Computed values

pristine (110) surface of rutile TiO$_{2}$, ordered monolayer of the alcohol C18H38O (R-OH → RO* + H*, R = octadecyl, H* on a surface anion), 5.23 molecules per nm², 2 per cell by r2SCAN+rVV10 on rev-vdW-DF2 geometries (remark: this kind of calculation missed its lab check; sensitive to the slab's thickness; such changes were mostly too negative; not every molecule is bonded to the surface; protons moved, so the layer isn't quite the equation's product) => ΔΦ (vacuum level shift, no band bending) -1.62 eV